## CH$_2$CHC* on N/Ti-terminated TiN(100)
rev-vdW-DF2 results
d$_{min}$(C–N), adsorbate C to surface N: 1.42 Å
d$_{min}$(C–Ti), adsorbate C to surface Ti: 2.11 Å
longest C-C bond length in the adsorbate: 1.49 Å
maximum C-H bond length within the adsorbate: 1.11 Å